Computed values

rhombohedral AlGaN2 (R3m, #160) (SL with (m, n) = (1, 1)) was studied in DFT (LDA), where its V/N equals 10.7 Å³/atom.
Within MACE-MPA-0 (machine-learned potential), trigonal GdLuO3 (P3m1, #156) (SL with (m, n) = (1, 1)) is found to have a V/N of 13.5 Å³/atom.
Within rigid-ion Morse (force field), tetragonal SrCu2O2 (I41/amd, #141) (remark: doubtful: it relaxed to a cell whose proportions differ from the given one's by over 8%) is found to have a V/N of 13.7 Å³/atom.
Co2NiAl (Fm-3m) was studied in SevenNet-0 (machine-learned potential), where its V/N equals 11.3 Å³/atom.